According to r2SCAN, the (100) surface plane of Al5Sb3Te3 in Pmm2 has a γ_surf of 0.51 J m⁻².